Calculated properties

Task: estimate the DFT (r2SCAN) result for zirconium in place of an copper atom in amorphous Cu₅₀Ta₅₀ (sample mean, one value per site) (remark: this method missed its lab check; a learned potential made the glass; only 1 site gave a value; sites were chosen for an easy hop of the host's atom).
Answer: Q − Q_self for the vacancy hop, with Cu as the self-diffusing atom (barrier difference less binding) -0.59 eV

Task: estimate the RPBE on r2SCAN geometries result for bismuth in place of an copper atom in amorphous Cu₅₀Ta₅₀ (sample mean, one value per site) (remark: the same calculation in r2SCAN missed its lab check; a learned potential made the glass; only 1 site gave a value; sites were chosen for an easy hop of the host's atom).
Answer: Q − Q_self for the vacancy hop, with Cu as the self-diffusing atom (barrier difference less binding) -0.29 eV

Q: What does DFT (r2SCAN) give for phosphorus in place of an copper atom in amorphous Cu₅₀Zr₅₀ (sample mean, one value per site) (remark: this method missed its lab check; a learned potential made the glass; only 1 site gave a value; sites were chosen for an easy hop of the host's atom)?
A: The Q − Q_self for the vacancy hop, with Cu as the self-diffusing atom (barrier difference less binding) is 0.41 eV.